vacuum-separated Hf0.5Zr0.5O2 (101) slab containing 8 cation planes and constructed from the non-centrosymmetric orthorhombic structure (space group Pca2_1), P ∥ c, alternating Hf/Zr planes, 3 H2O(ads) per face and 1 H⁺ moved (P+ face → P− face) per 37 Å² | r2SCAN+rVV10 (remark: not checked against measurements) | cation layer 7–8 spacing (numbering from the +P face): 1.747 Å